Simulation summary

RPBE on r2SCAN geometries run on Al3Sc (Pm-3m), Os migration by the vacancy mechanism, on Al's site, paired with a vacancy of Al (remark: not checked against measurements) finished: solute-vacancy binding energy (positive if they attract) = 0.03 eV